First-principles data

Crystal	Case	Method	Remark	Result
Pt(111) (clean surface)	Cl atom (bonded to 3 Pt of the surface) of the adsorbed product of the step WCl5 → WCl4* + Cl*, coverage 0.94 per nm²	RPBE ΔSCF on r²SCAN+rVV10 geometries	its lab check passed, but had no case like this; the program warned about the relaxation's electronic state; the product may have lower forms	Cl 2p3/2 core-level binding energy relative to E_F (calibrated against one experimental peak) 198.50 eV
(-111)-oriented monoclinic ZrO2 after surface hydroxylation (4.5 × 10¹⁴ OH/cm² in bridging sites)	Cl atom (bonded to Si, and to Zr of the surface; one of 2 alike) of intact adsorbed SiHCl3, coverage 0.75 per nm²	r²SCAN ΔSCF on r²SCAN+rVV10 geometries	its lab check passed, but had no case like this; at best metastable, as a reacted form is lower; a bond of the surface opens	BE(Cl 2p3/2) relative to E_vac of the surface prior to adsorption (single-line experimental calibration) 203.25 eV
alpha-quartz SiO2(0001) bearing 9.7 geminal silanol groups per square nanometer	Cl atom (bonded to Si; one of 2 alike) of intact adsorbed SiCl2, coverage 0.70 per nm²	r²SCAN ΔSCF on r²SCAN+rVV10 geometries	its lab check passed, but had no case like this	BE(Cl 2p3/2) relative to E_vac of the surface prior to adsorption (single-line experimental calibration) 204.53 eV
amorphous HfO2 with 6.7 OH per nm²	Cl atom (bonded to W, and to Hf of the surface) of intact adsorbed WCl6, coverage 0.84 per nm²	r²SCAN ΔSCF on r²SCAN+rVV10 geometries	its lab check passed, but had no case like this; one small patch, and a learned potential made the glass; at best metastable, as a reacted form is lower; a bond of the surface opens	BE(Cl 2p3/2) relative to E_vac of the surface prior to adsorption (single-line experimental calibration) 202.45 eV